1. ordered Ba0.5Sr0.5In2 (space group Imm2, No. 44): r²SCAN magnetic moment 0.00 μB per atom
2. Ti5VCrBi (space group R3m, No. 160): PBEsol+DMFT at 600 K with a fixed double counting, paramagnetic paramagnet's gap by DMFT 0.0 eV, mass enhancement by DMFT 1.49, electronic heat capacity coefficient γ by DMFT, per formula unit 49.3 mJ/(mol K²), instantaneous local moment by DMFT 2.2 μB, lasting local moment by DMFT 0.78 μB